| compound | symmetry | method | result |
|---|---|---|---|
| monoclinic francium rubidium bromide Fr3Rb2Br5 | C2/m, #12 | r²SCAN+rVV10 | nearest neighbours (Rb–Br) 3.45 Å; nearest neighbours (Fr–Br) 3.62 Å |
| Mn3O2F6 | Pc | r²SCAN+U | nearest neighbours (Mn–F) 1.82 Å; nearest neighbours (Mn–O) 1.86 Å |
| orthorhombic TiTaW4 intermetallic | Cmmm, #65 | r2SCAN meta-GGA | nearest neighbours (W–W) 2.69 Å; nearest neighbours (Ta–W) 2.78 Å; nearest neighbours (Ti–W) 2.79 Å |
| CaFe4Ga8 | I4/mmm | r2SCAN meta-GGA | nearest neighbours (Fe–Fe) 2.54 Å; nearest neighbours (Fe–Ga) 2.54 Å; nearest neighbours (Ca–Ga) 2.92 Å |
| monoclinic Pd3Cu4Au2 intermetallic | C2/m, #12 | r2SCAN meta-GGA | nearest neighbours (Cu–Cu) 2.61 Å; nearest neighbours (Pd–Cu) 2.61 Å; nearest neighbours (Cu–Au) 2.63 Å |
| monoclinic Sc4BBrCl4 | C2/m, #12 | r2SCAN meta-GGA | nearest neighbours (Sc–B) 2.28 Å; nearest neighbours (Sc–Cl) 2.56 Å; nearest neighbours (Sc–Br) 2.89 Å |
| triclinic C9H10N3O9Sm | P-1, #2 | r²SCAN+rVV10 | nearest neighbours (C–C) 1.38 Å; nearest neighbours (Sm–O) 2.31 Å |
| trigonal NaBaPO4 | P3m1, #156 | r2SCAN meta-GGA | nearest neighbours (P–O) 1.52 Å; nearest neighbours (Na–O) 2.24 Å; nearest neighbours (Ba–O) 2.60 Å |
| tetragonal strontium rhodium palladium antimonide Sr2RhPd4Sb3 | P-4m2, #115 | r2SCAN meta-GGA | nearest neighbours (Pd–Sb) 2.60 Å; nearest neighbours (Rh–Pd) 2.69 Å; nearest neighbours (Sr–Pd) 3.35 Å |
| rhombohedral PuB2C | R-3m, #166 | r2SCAN meta-GGA | nearest neighbours (B–C) 1.49 Å; nearest neighbours (Pu–C) 2.47 Å |
| orthorhombic Zr2Mn2Sn intermetallic | Cmmm, #65 | r2SCAN meta-GGA | nearest neighbours (Mn–Mn) 2.53 Å; nearest neighbours (Mn–Sn) 2.83 Å; nearest neighbours (Zr–Mn) 2.92 Å |
| monoclinic La4BCl4 | C2/m, #12 | r²SCAN+rVV10 | nearest neighbours (La–B) 2.66 Å; nearest neighbours (La–Cl) 2.93 Å |
| trigonal silver niobium sulfide AgNb2S4 | P3m1, #156 | r²SCAN+rVV10 | nearest neighbours (Ag–S) 2.40 Å; nearest neighbours (Nb–S) 2.46 Å |
| rhombohedral bismuth antimonide Bi3Sb | R3m, #160 | r²SCAN+rVV10 | nearest neighbours (Bi–Sb) 3.01 Å; nearest neighbours (Bi–Bi) 3.06 Å |
| Zr2TiNi4As4 | Pm | r2SCAN meta-GGA | nearest neighbours (Ni–As) 2.32 Å; nearest neighbours (Zr–As) 2.61 Å; nearest neighbours (Ti–As) 2.66 Å |
| RbAg3ZrS4 | P-43m | r²SCAN+rVV10 | nearest neighbours (Zr–S) 2.40 Å; nearest neighbours (Ag–S) 2.64 Å; nearest neighbours (Rb–S) 3.06 Å |
| cubic rubidium sodium chromium hydride Rb2NaCrH6 | Fm-3m, #225 | r2SCAN meta-GGA | nearest neighbours (Cr–H) 1.77 Å; nearest neighbours (Na–H) 2.41 Å; nearest neighbours (Rb–H) 2.97 Å |
| MnCu7 | Fm-3m | r2SCAN meta-GGA | nearest neighbours (Cu–Cu) 2.56 Å; nearest neighbours (Mn–Cu) 2.56 Å |
| orthorhombic Ca2Ge2Bi | Cmmm, #65 | r²SCAN+rVV10 | nearest neighbours (Ge–Ge) 2.49 Å; nearest neighbours (Ge–Bi) 2.96 Å; nearest neighbours (Ca–Ge) 3.11 Å |
| orthorhombic Tb2Rh3Sn5 intermetallic | Cmc21, #36 | r2SCAN meta-GGA | nearest neighbours (Rh–Sn) 2.61 Å; nearest neighbours (Tb–Rh) 2.83 Å; nearest neighbours (Tb–Sn) 3.14 Å |
| marcasite-type NiSb2 | - | r2SCAN meta-GGA | nearest neighbours (Ni–Sb) 2.54 Å |
| trigonal sodium lead yttrium bromide NaPbYBr6 | P-31c, #163 | r²SCAN+rVV10 | nearest neighbours (Y–Br) 2.80 Å; nearest neighbours (Na–Br) 2.90 Å; nearest neighbours (Pb–Br) 3.02 Å |
| monoclinic potassium lead uranium chloride K2PbUCl8 | P2/m, #10 | r²SCAN+U | nearest neighbours (U–Cl) 2.64 Å; nearest neighbours (Pb–Cl) 2.76 Å; nearest neighbours (K–Cl) 3.00 Å |
| monoclinic InAl intermetallic | P21/m, #11 | r2SCAN meta-GGA | nearest neighbours (Al–Al) 2.81 Å; nearest neighbours (In–In) 3.03 Å |
| monoclinic Sr2Au2Bi3 intermetallic | C2/m, #12 | r²SCAN+rVV10 | nearest neighbours (Au–Bi) 2.97 Å; nearest neighbours (Sr–Au) 3.26 Å |
| hexagonal Sc6FeSn2 intermetallic | P-62m, #189 | r2SCAN meta-GGA | nearest neighbours (Sc–Fe) 2.69 Å; nearest neighbours (Sc–Sn) 3.00 Å |
| SrAu4 | I4/mmm | r2SCAN meta-GGA | nearest neighbours (Au–Au) 2.64 Å; nearest neighbours (Sr–Au) 3.21 Å |
| monoclinic La6RhSe3S2 | C2/m, #12 | r²SCAN+rVV10 | nearest neighbours (La–Rh) 2.88 Å; nearest neighbours (La–S) 2.93 Å; nearest neighbours (La–Se) 3.04 Å |
| orthorhombic sodium gold oxide Na3AuO2 | Ibam, #72 | r2SCAN meta-GGA | nearest neighbours (Au–O) 2.06 Å; nearest neighbours (Na–O) 2.37 Å |
| tetragonal scandium bismuth antimonide Sc4BiSb2 | I-42d, #122 | r2SCAN meta-GGA | nearest neighbours (Sc–Sb) 2.96 Å; nearest neighbours (Sc–Bi) 3.02 Å |
| triclinic lithium plutonium fluoride LiPu4F10 | P-1, #2 | r²SCAN+U | nearest neighbours (Li–F) 1.96 Å; nearest neighbours (Pu–F) 2.42 Å |
| orthorhombic BaLuCuSe2S | Cmcm, #63 | r2SCAN meta-GGA | nearest neighbours (Cu–S) 2.38 Å; nearest neighbours (Cu–Se) 2.45 Å; nearest neighbours (Lu–S) 2.69 Å; nearest neighbours (Ba–S) 3.18 Å |